Calculated properties

| Crystal | System | Method | Remark | Total energy difference with respect to the wurtzite phase [meV per formula unit] |
|---|---|---|---|---|
| sphalerite-type AlN with Mg and Si occupying 25% and 25% of the cation sublattice, respectively | zero stress, one Al₂₄Mg₁₂Si₁₂N₄₈ special quasirandom structure (SQS) | r2SCAN+rVV10 | not checked against measurements | 52.9 |
| zinc blende GaN with Yb on 16.7% of the cation sites | stress-free, one quasi-random Ga40Yb8N48 cell | r2SCAN+rVV10 | not checked against measurements | 43.0 |
| zincblende Al₀.₆₇Sc₀.₃₃N with 50% Ga cation substitution | zero stress, one Ga₂₄Sc₁₆Al₈N₄₈ special quasirandom structure (SQS) | r²SCAN | not checked against measurements | 67.8 |
| cubic rocksalt (B1) GaN with lithium and zirconium substituting 2.08% and 4.17% of the cations, respectively | zero stress, one Ga₄₅Zr₂LiN₄₈ special quasirandom structure (SQS) | HSE06 on r2SCAN+rVV10 geometries | the same calculation in r2SCAN+rVV10 missed its lab check | 832.2 |
| rock salt GaN with Zn on 25% of the cation sites and Zr on 25% of the cation sites | stress-free, one quasi-random Ga24Zn12Zr12N48 cell | r²SCAN | the same calculation in r2SCAN+rVV10 missed its lab check | 422.9 |
| zincblende Ga₀.₇₅Sc₀.₂₅N with 8.33% Lu cation substitution | zero stress, one Ga₃₂Sc₁₂Lu₄N₄₈ special quasirandom structure (SQS) | GGA-PBEsol | not checked against measurements | 61.8 |
| zincblende Ga₀.₇₅Sc₀.₂₅N with 16.7% B cation substitution | zero stress, one Ga₂₈Sc₁₂B₈N₄₈ special quasirandom structure (SQS) | r²SCAN | not checked against measurements | 24.1 |
| rock salt GaN with Mg on 12.5% of the cation sites and compensating vacancies on 4.17% of the N sites | stress-free, one quasi-random Ga42Mg6N46 cell | GGA-PBEsol | the same calculation in r2SCAN+rVV10 missed its lab check | 576.4 |
| cubic rocksalt (B1) Al₀.₆₇Sc₀.₃₃N with zinc and titanium substituting 4.17% and 4.17% of the cations, respectively | zero stress, one Al₂₈Sc₁₆Ti₂Zn₂N₄₈ special quasirandom structure (SQS) | HSE06 on r2SCAN+rVV10 geometries | the same calculation in r2SCAN+rVV10 missed its lab check | 100.2 |
| layered hexagonal (held flat) AlN with Hf on 8.33% of the cation sites and C on 8.33% of the anion sites | stress-free, one quasi-random Al44Hf4C4N44 cell | r²SCAN | not checked against measurements | 197.2 |
| zincblende AlN with 41.7% Er cation substitution | zero stress, one Al₂₈Er₂₀N₄₈ special quasirandom structure (SQS) | GGA-PBEsol | not checked against measurements | 98.0 |
| cubic rocksalt (B1) AlN with magnesium and zirconium substituting 25% and 25% of the cations, respectively | zero stress, one Al₂₄Mg₁₂Zr₁₂N₄₈ special quasirandom structure (SQS) | r²SCAN | the same calculation in r2SCAN+rVV10 missed its lab check | 91.1 |
| layered hexagonal (held flat) Al0.83Sc0.17N with Lu on 16.7% of the cation sites | stress-free, one quasi-random Al32Sc8Lu8N48 cell | GGA-PBEsol | not checked against measurements | 89.2 |
| zincblende GaN with 25% Yb cation substitution | zero stress, one Ga₃₆Yb₁₂N₄₈ special quasirandom structure (SQS) | HSE06 on r2SCAN+rVV10 geometries | not checked against measurements | 75.1 |
| cubic rocksalt (B1) Al₀.₇₅Sc₀.₂₅N with zinc and silicon substituting 2.08% and 2.08% of the cations, respectively | zero stress, one Al₃₄Sc₁₂SiZnN₄₈ special quasirandom structure (SQS) | r2SCAN+rVV10 | this method missed its lab check | 178.8 |
| AlN:In (16.7 cat%), layered hexagonal structure with the layers fixed flat | zero stress, one Al₄₀In₈N₄₈ special quasirandom structure (SQS) | r2SCAN+rVV10 | not checked against measurements | 312.3 |
| cation-deficient rocksalt Zn₀.₆₇Mg₀.₃₃O with 2.08% Ti and 2.08% compensating vacancies on the cation sublattice | zero stress, one Zn₃₀Mg₁₆TiO₄₈ special quasirandom structure (SQS) | GGA-PBEsol | the same calculation in r2SCAN+rVV10 missed its lab check | 38.1 |
| cation-deficient rocksalt GaN with 12.5% Ti and 4.17% compensating vacancies on the cation sublattice | zero stress, one Ga₄₀Ti₆N₄₈ special quasirandom structure (SQS) | LDA | the same calculation in r2SCAN+rVV10 missed its lab check | 602.2 |
| sphalerite-type AlN with Zn and Zr occupying 4.17% and 4.17% of the cation sublattice, respectively | zero stress, one Al₄₄Zn₂Zr₂N₄₈ special quasirandom structure (SQS) | HSE06 on r2SCAN+rVV10 geometries | not checked against measurements | 65.6 |
| NaCl-type AlN with Sc substituting 25% of the cations | zero stress, one Al₃₆Sc₁₂N₄₈ special quasirandom structure (SQS) | GGA-PBEsol | the same calculation in r2SCAN+rVV10 missed its lab check | 45.7 |
| sphalerite-type GaN with Mg and Nb occupying 16.7% and 8.33% of the cation sublattice, respectively | zero stress, one Ga₃₆Mg₈Nb₄N₄₈ special quasirandom structure (SQS) | GGA-PBEsol | not checked against measurements | 73.8 |
| layered hexagonal phase of ZnO containing lithium at 8.33% and gallium at 8.33% of the cation sites, constrained to stay flat | zero stress, one Zn₄₀Li₄Ga₄O₄₈ special quasirandom structure (SQS) | LDA | not checked against measurements | 82.6 |
| cation-deficient rocksalt AlN with 6.25% Zr and 2.08% compensating vacancies on the cation sublattice | zero stress, one Al₄₄Zr₃N₄₈ special quasirandom structure (SQS) | r2SCAN+rVV10 | this method missed its lab check | 249.1 |
| zinc blende AlN with Li on 4.17% of the cation sites and Ti on 8.33% of the cation sites | stress-free, one quasi-random Al42Ti4Li2N48 cell | LDA | not checked against measurements | 79.1 |
| zincblende GaN with 12.5% B cation substitution | zero stress, one Ga₄₂B₆N₄₈ special quasirandom structure (SQS) | LDA | not checked against measurements | -2.3 |
| sphalerite-type AlN with Ca and Ta occupying 4.17% and 2.08% of the cation sublattice, respectively | zero stress, one Al₄₅Ca₂TaN₄₈ special quasirandom structure (SQS) | r²SCAN | not checked against measurements | 68.3 |
| zinc blende GaN with Gd on 16.7% of the cation sites | stress-free, one quasi-random Ga40Gd8N48 cell | HSE06 on r2SCAN+rVV10 geometries | not checked against measurements | 50.6 |
| planar-constrained hexagonal h-GaN doped with Ge on 12.5% of cation sites and charge-balanced by 4.17% cation vacancies | zero stress, one Ga₄₀Ge₆N₄₈ special quasirandom structure (SQS) | GGA-PBEsol | not checked against measurements | 401.5 |
| sphalerite-type GaN with Ca and Hf occupying 8.33% and 8.33% of the cation sublattice, respectively | zero stress, one Ga₄₀Ca₄Hf₄N₄₈ special quasirandom structure (SQS) | r²SCAN | not checked against measurements | 30.3 |
| GaN:Sb (4.17 cat%), layered hexagonal structure with the layers fixed flat | zero stress, one Ga₄₆Sb₂N₄₈ special quasirandom structure (SQS) | GGA-PBEsol | not checked against measurements | 462.8 |
| cubic rocksalt (B1) GaN with lithium and zirconium substituting 4.17% and 8.33% of the cations, respectively | zero stress, one Ga₄₂Zr₄Li₂N₄₈ special quasirandom structure (SQS) | r2SCAN+rVV10 | this method missed its lab check | 669.2 |
| sphalerite-type AlN with Ca and V occupying 8.33% and 4.17% of the cation sublattice, respectively | zero stress, one Al₄₂Ca₄V₂N₄₈ special quasirandom structure (SQS) | GGA-PBEsol | not checked against measurements | 96.9 |